Mn<sub>3</sub>N<sub>2</sub> in R-3c
functional: DFT-r2SCAN
net moment: 0.00 μB per atom

Ba2SnGeN in P21/m
functional: r²SCAN+rVV10
electrons per atom (filled shells, Ba 5p): 6.0
band centre from the Fermi level (filled shells, Ba 5p): -13.71 eV
electrons per atom (filled shells, Sn 5s): 1.6
band centre from the Fermi level (filled shells, Sn 5s): -7.18 eV
electrons per atom (filled shells, Sn 5p): 3.2
band centre from the Fermi level (filled shells, Sn 5p): -2.04 eV

SrPtGeSi in Cmcm
functional: DFT-r2SCAN
unscreened plasma energy of free electrons: 4.74 eV
least unscreened plasma energy over polarisations: 2.94 eV
lowest plasmon: 15.40 eV
plasmonic quality −ε1/ε2 at 633 nm: 0.12
sunlight absorbed by an opaque piece: 44 %
daylight through a 10 nm film: 39 %

NbNi<sub>6</sub>Al in P-6m2
functional: DFT-r2SCAN
colour CIELAB (L*): 83
colour CIELAB (a*): 1
colour CIELAB (b*): 2
colour CIELAB (C*): 2

K<sub>2</sub>Be<sub>2</sub>Si<sub>6</sub>O<sub>15</sub> in Cmc2<sub>1</sub>
functional: DFT-r2SCAN
hole mass (along b): 2.5 m_e
hole mass (along c): 6.1 m_e
hole mass (along a): 11 m_e

Sr<sub>4</sub>SnTe<sub>5</sub> in I4/mmm
functional: r²SCAN+rVV10
shear modulus: 23.1 GPa
Young's modulus: 57.6 GPa
Poisson ratio: 0.25
density: 5.09 g/cm³
hydrostatic bulk modulus: 38.1 GPa
universal anisotropy index: 1.5

Cu<sub>2</sub>Au<sub>5</sub>Ga in I4/mmm
functional: DFT-r2SCAN
interband ε2 (3 eV): 8.0
interband ε2 (5 eV): 5.4

Zr<sub>4</sub>Mn<sub>4</sub>Si<sub>7</sub> in I4/mmm
functional: DFT-r2SCAN
nearest neighbours (Si–Si): 2.41 Å
nearest neighbours (Mn–Si): 2.42 Å
nearest neighbours (Zr–Si): 2.76 Å

TiPtGa in P6<sub>3</sub>/mmc
functional: DFT-r2SCAN
states at the Fermi level: 0.43 per eV per atom

K<sub>4</sub>Ba<sub>2</sub>GeSb<sub>4</sub> in Cc
functional: r²SCAN+rVV10
nearest neighbours (Ge–Sb): 2.68 Å
nearest neighbours (K–Sb): 3.41 Å
nearest neighbours (Ba–Sb): 3.52 Å

C13H10N4S in C2/c
functional: r²SCAN+rVV10
electron density of states mass: 3.3 m_e
effective density of conduction states at 300 K: 1.5e+20 per cm³
distance to the next conduction band: 0.22 eV
hole mass: 7.1 m_e
hole density of states mass: 9.1 m_e
effective density of valence states at 300 K: 6.9e+20 per cm³

Ca2V2O7 in P-1
functional: r²SCAN shifted to the HSE06 gap
onset of direct absorption at 1 per μm: 4.67 eV
computed onset above band gap: 0.11 eV
onset of direct absorption at 10 per μm: 4.90 eV
direct absorption at 589 nm: 0.00 per μm
efficiency of an ideal solar cell 0.5 μm thick by direct absorption: 0.0 %